DFT results

Compound & Symmetry & Case & Functional & Remark & Bader charge of the N atom in charge state +5 [e] & Bader charge of the N atom in charge state +4 [e] & Bader charge of the N atom in charge state +2 [e] & Bader charge of the N atom in charge state 0 [e] & Bader charge of the N atom in charge state -1 [e] \\
\hline
cubic La$_{2}$O$_{3}$ & Ia$\bar{3}$, cubic & N replacing O ($\mathrm{N_{O}}$) & r2SCAN meta-GGA & this charge state isn't settled & 0.42 & 0.08 & -0.60 & -1.34 & -1.76 \\